Simulation summary

We ran HSE06 on monoclinic (P21/c) Hf0.5Zr0.5O2 with Ce on 3.12% of the cation sites (stress-free, one quasi-random Zr16Hf15CeO64 cell) (remark: not checked against measurements) and found that its average ion-clamped dielectric constant ε∞ is 4.42.
We ran r2SCAN+rVV10 on monoclinic P21/c HfO2 doped with 18.8% Si on the cation sites (stress-free, one quasi-random Hf26Si6O64 cell) (remark: not checked against measurements; the monoclinic phase is strongly distorted) and found that its average ion-clamped dielectric constant ε∞ is 4.38.
We ran PBEsol on polar orthorhombic (Pca21) ZrO2 with Sc on 6.25% of the cation sites and Ta on 6.25% of the cation sites (stress-free, one quasi-random Zr28Sc2Ta2O64 cell) (remark: not checked against measurements) and found that its average ion-clamped dielectric constant ε∞ is 5.55.
When polar o-Hf0.5Zr0.5O2 with 6.25% of the cations replaced by Al and 1.56% of the O sites left vacant as compensation (stress-free, one quasi-random Hf15Zr15Al2O63 cell) is calculated with r²SCAN (remark: not checked against measurements), the average ion-clamped dielectric constant ε∞ is 4.76.
We ran PBEsol on monoclinic (P21/c) Hf0.5Zr0.5O2 where Al and Ga occupy 6.25% and 6.25% of the cation sites and compensating vacancies occupy 3.12% of the O sites (stress-free, one quasi-random Hf14Zr14Al2Ga2O62 cell) (remark: not checked against measurements) and found that its average ion-clamped dielectric constant ε∞ is 4.94.
When polar o-HfO2 co-doped on the cation sublattice with Gd (6.25%) and Ta (6.25%) (stress-free, one quasi-random Hf28Gd2Ta2O64 cell) is calculated with HSE06 (remark: not checked against measurements), the average ion-clamped dielectric constant ε∞ is 4.45.
We ran r²SCAN on P42/nmc Zr:HfO2 (75% Zr on the cation sublattice, dopants filling adjacent (100) cation planes in sequence, indexed in the polar-phase cell) (stress-free, Zr24Hf8O64 cell) (remark: not checked against measurements) and found that its average ion-clamped dielectric constant ε∞ is 4.99.
When 6.25 cat.% Ce-doped tetragonal HfO2 (P42/nmc), dopants filling adjacent cation planes in turn normal to the polar-phase c axis (stress-free, Hf30Ce2O64 cell) is calculated with HSE06 (remark: not checked against measurements), the average ion-clamped dielectric constant ε∞ is 4.54.
We ran r²SCAN on monoclinic (P21/c) ZrO2 where La and Ce occupy 12.5% and 6.25% of the cation sites and compensating vacancies occupy 3.12% of the O sites (stress-free, one quasi-random Zr26La4Ce2O62 cell) (remark: not checked against measurements) and found that its average ion-clamped dielectric constant ε∞ is 4.86.
When tetragonal ZrO2 in P42/nmc with non-compensating O vacancies at 1.56% of the O sites (clamped to the polar phase's (001) plane at 0% biaxial strain, in its own lowest orientation, Zr32O63 cell) is calculated with PBEsol (remark: not checked against measurements), the average ion-clamped dielectric constant ε∞ is 5.78.
When HfO2:Sc,F (P21/c monoclinic) with 3.12% cation-site Sc and 1.56% anion-site F (stress-free, one quasi-random Hf31ScO63F cell) is calculated with HSE06 (remark: not checked against measurements), the average ion-clamped dielectric constant ε∞ is 4.23.
When monoclinic (P21/c) HfO2 where Gd and Ti occupy 6.25% and 3.12% of the cation sites and compensating vacancies occupy 1.56% of the O sites (stress-free, one quasi-random Hf29Gd2TiO63 cell) is calculated with r²SCAN (remark: not checked against measurements), the average ion-clamped dielectric constant ε∞ is 4.54.
We ran LDA on monoclinic (P21/c) ZrO2 with Se on 6.25% of the anion sites (stress-free, Zr32O60Se4 cell) (remark: not checked against measurements) and found that its average ion-clamped dielectric constant ε∞ is 6.21.
We ran r²SCAN on t-phase (P42/nmc) Hf0.5Zr0.5O2 with Sc dopants on 6.25% of cation sites and both compensating (1.56%) and uncompensated (3.12%) vacancies on the O sublattice (stress-free, one quasi-random Hf15Zr15Sc2O61 cell) (remark: not checked against measurements; the tetragonal cell is distorted, and is tetragonal only on average) and found that its average ion-clamped dielectric constant ε∞ is 5.20.
We ran HSE06 on tetragonal P42/nmc Hf0.5Zr0.5O2 with Sc substituting 6.25% of the cation sites and F substituting 3.12% of the anion sites (stress-free, one quasi-random Hf15Zr15Sc2O62F2 cell) (remark: not checked against measurements; the cell is held, and may deform if free) and found that its average ion-clamped dielectric constant ε∞ is 4.51.
When polar o-Hf0.5Zr0.5O2 with 6.25% of the cations replaced by Sb and 1.56% of the O sites left vacant as compensation (stress-free, one quasi-random Hf15Zr15Sb2O63 cell) is calculated with PBEsol (remark: not checked against measurements), the average ion-clamped dielectric constant ε∞ is 5.48.
When the tetragonal (P42/nmc) phase of Hf0.5Zr0.5O2 doped with Ga on 6.25% of cation sites, with 1.56% of the O sites vacant for charge compensation (clamped to the polar phase's (111) plane at +1% biaxial strain, in its own lowest orientation, one quasi-random Hf15Zr15Ga2O63 cell) is calculated with r2SCAN+rVV10 (remark: not checked against measurements; the tetragonal cell is distorted, and is tetragonal only on average), the average ion-clamped dielectric constant ε∞ is 4.84.
We ran r²SCAN on the tetragonal (P42/nmc) phase of HfO2 doped with Sr on 3.12% of cation sites, with 1.56% of the O sites vacant for charge compensation (clamped to the polar phase's (001) plane at -3% biaxial strain, in its own lowest orientation, one quasi-random Hf31SrO63 cell) (remark: not checked against measurements; the tetragonal cell is distorted, and is tetragonal only on average) and found that its average ion-clamped dielectric constant ε∞ is 4.67.
We ran PBEsol on monoclinic P21/c Hf0.5Zr0.5O2 doped with 3.12% Ti on the cation sites (stress-free, one quasi-random Zr16Hf15TiO64 cell) (remark: not checked against measurements) and found that its average ion-clamped dielectric constant ε∞ is 5.20.
We ran LDA on monoclinic ZrO2, space group P21/c, with Gd on 12.5% and Ta on 12.5% of cation sites (stress-free, one quasi-random Zr24Gd4Ta4O64 cell) (remark: not checked against measurements) and found that its average ion-clamped dielectric constant ε∞ is 5.34.
When the tetragonal (P42/nmc) phase of HfO2 doped with Sc on 6.25% of cation sites, with 1.56% of the O sites vacant for charge compensation (clamped to the polar phase's (111) plane at -3% biaxial strain, in its own lowest orientation, one quasi-random Hf30Sc2O63 cell) is calculated with LDA (remark: not checked against measurements; the tetragonal cell is distorted, and is tetragonal only on average), the average ion-clamped dielectric constant ε∞ is 4.99.
When polar orthorhombic (Pca21) ZrO2 with Sc on 12.5% of the cation sites and compensating vacancies on 3.12% of the O sites (stress-free, one quasi-random Zr28Sc4O62 cell) is calculated with r²SCAN (remark: not checked against measurements; the polar phase is strongly distorted), the average ion-clamped dielectric constant ε∞ is 4.92.
When the tetragonal (P42/nmc) phase of Hf0.5Zr0.5O2 doped with Y on 6.25% of cation sites, with 1.56% of the O sites vacant for charge compensation (clamped to the polar phase's (001) plane at -2% biaxial strain, in its own lowest orientation, one quasi-random Hf15Zr15Y2O63 cell) is calculated with PBEsol (remark: not checked against measurements), the average ion-clamped dielectric constant ε∞ is 5.33.
We ran r2SCAN+rVV10 on Ce-doped polar orthorhombic Hf0.5Zr0.5O2 (Pca2₁) with Ce on 25% of cation sites (stress-free, one quasi-random Hf12Zr12Ce8O64 cell) (remark: not checked against measurements) and found that its average ion-clamped dielectric constant ε∞ is 5.41.
We ran r²SCAN on (Al,Ge):Hf0.5Zr0.5O2, tetragonal P42/nmc, 6.25% Al plus 3.12% Ge cation-site substitution with compensating vacancies on 1.56% of O sites (stress-free, one quasi-random Zr15Hf14Al2GeO63 cell) (remark: not checked against measurements; the tetragonal cell is distorted, and is tetragonal only on average) and found that its average ion-clamped dielectric constant ε∞ is 4.73.
When tetragonal (P42/nmc) Hf0.5Zr0.5O2 with Gd on 6.25% of the cation sites and F on 3.12% of the anion sites (stress-free, one quasi-random Hf15Zr15Gd2O62F2 cell) is calculated with HSE06 (remark: not checked against measurements; the tetragonal cell is distorted, and is tetragonal only on average), the average ion-clamped dielectric constant ε∞ is 4.48.
When the tetragonal (P42/nmc) phase of HfO2 doped with Tm on 12.5% of cation sites, with 3.12% of the O sites vacant for charge compensation (stress-free, one quasi-random Hf28Tm4O62 cell) is calculated with LDA (remark: not checked against measurements; the tetragonal cell is distorted, and is tetragonal only on average; the cell is held, and may deform if free; nearer to cubic than to tetragonal), the average ion-clamped dielectric constant ε∞ is 5.07.
When monoclinic P21/c ZrO2 doped with 25% Ti on the cation sites (stress-free, one quasi-random Zr24Ti8O64 cell) is calculated with HSE06 (remark: not checked against measurements), the average ion-clamped dielectric constant ε∞ is 4.79.
When monoclinic Hf0.5Zr0.5O2, space group P21/c, with Al on 9.38% and P on 9.38% of cation sites (stress-free, one quasi-random Hf13Zr13Al3P3O64 cell) is calculated with r2SCAN+rVV10 (remark: not checked against measurements), the average ion-clamped dielectric constant ε∞ is 4.40.
When the tetragonal (P42/nmc) phase of Hf0.5Zr0.5O2 doped with Ba on 9.38% of cation sites, with 4.69% of the O sites vacant for charge compensation (stress-free, one quasi-random Zr15Hf14Ba3O61 cell) is calculated with HSE06 (remark: not checked against measurements; the tetragonal cell is distorted, and is tetragonal only on average), the average ion-clamped dielectric constant ε∞ is 4.44.
When tetragonal (P42/nmc) ZrO2 doped with 9.38 at.% Ti (cation basis) (stress-free, one quasi-random Zr29Ti3O64 cell) is calculated with HSE06 (remark: not checked against measurements; the cell is held, and may deform if free), the average ion-clamped dielectric constant ε∞ is 4.78.
We ran LDA on P42/nmc tetragonal Hf0.5Zr0.5O2 containing 12.5% aluminum and 6.25% tungsten on the metal sites (stress-free, one quasi-random Hf13Zr13Al4W2O64 cell) (remark: not checked against measurements; the tetragonal cell is distorted, and is tetragonal only on average) and found that its average ion-clamped dielectric constant ε∞ is 5.24.